Computed values

## MnMg$_3$O$_4$ (Pmmm)
DFT (PBEsol) results
hole mass (harmonic mean over directions): 1.782 m_e
shear modulus (Hill average): 101.7 GPa
Young's modulus (Hill average): 252.1 GPa
largest spin moment on one atom: 4.317 μB
magnetocrystalline anisotropy (positive for an easy axis): 0.003 meV/atom
magnetocrystalline anisotropy per volume (positive for an easy axis): 0.042 MJ/m³